DFT results

compound	space group	case	theory	result
cobalt aluminide	R-3m, rhombohedral	+2% (0001) biaxial strain, out-of-plane dimension fixed	GGA-PBEsol	magnetic moment 0.33 μB/atom
N3 Nb2 Ta1	P21/m, monoclinic	under uniaxial strain of +2% in the [001] direction	GGA-PBE	density of states within about 0.4 eV of the Fermi level 0.422 states/eV per atom
HfGeO4	Pnc2	-	LAK	hole mass (harmonic mean over directions) 1.701 m_e
Al3 Co1 Ni1 Ru1	P3m1, trigonal	-	PET-OMat-S (machine-learned potential)	formation energy -0.65 eV/atom